TPSS run on Sr₂NiCuSb₂ (space group P6̄m2, no. 187), neutral V(Sb) defect (next to 3 Cu), 24-atom cell, from the pure elements (remark: doubtful: it includes the strain energy of another functional's geometry) finished: E_form = 3.2 eV
HSE06 run on AgIn (space group P21/m), (100) surface, 13.0 Å film finished: work function φ = 4.0 eV
HSE06 run on Au2Cu2Sn (space group I4mm), Cd substituting for Au (10-fold site), 1 in 10 (remark: doubtful: it includes the strain energy of another functional's geometry) finished: substitutional energy = 0.1 eV
PBEsol run on InAl₄Sb₅ (space group I4̄m2, no. 119) finished: speed of sound (shear waves, polycrystal) = 2.434 km/s, Debye temperature ΘD from the average sound velocity = 259.2 K
PET-OMat-S (machine-learned potential) run on Y₃Ru₂Zn (space group P4/mmm, no. 123) finished: lowest zone-centre optic mode frequency (negative when imaginary) = 62.78 cm⁻¹
PBEsol run on CaLa (110) surface (space group P4/nmm, no. 129), 10.5 Å film finished: surface energy σ = 0.7 J m⁻²
LDA run on Rh3CuAl2 (space group P4/mmm), neutral Rh vacancy (8-fold site), 24-atom cell, from the pure elements (remark: doubtful: it includes the strain energy of another functional's geometry) finished: E_form = 1.7 eV
BLYP run on Nb2Te (space group C2/m) finished: density of states N(E) averaged over approximately EF ± 0.4 eV = 0.653 states/eV per atom
HSE06+D3 run on As₂O₃ (space group P2₁, no. 4), two-dimensional (2D) nanosheet, 2 layers finished: calculated Eg^dir = 5.088 eV; vs lab value: bulk As2O3 (monoclinic, P21/c): band gap 4.0 eV
PBEsol run on CoRh₂Se₃S (space group R3̄m, no. 166) finished: speed of sound (shear waves, polycrystal) = 2.346 km/s, Debye temperature ΘD from the average sound velocity = 304.4 K
TASK run on CaLa₂Pt₂ (100) surface (space group P4/mbm, no. 127), 11.9 Å film finished: density of states N(E) averaged over approximately EF ± 0.2 eV = 0.765 states/eV per atom
SevenNet-l3i5+D3(BJ) (machine-learned potential) run on Ca₄Ag₄Te₄ICl₃ (space group Cm, no. 8) finished: heat of formation = -1.3 eV per atom